AuAg8, (110) thin film, ~12 Å thick ({100} of the parent cubic lattice) by PBEsol => work function 4.39 eV
Pd5Al6 (C2/m) by PET-MAD-S 1.6 (machine-learned potential) => lowest optical phonon at the zone centre (negative if imaginary) 98.45 cm⁻¹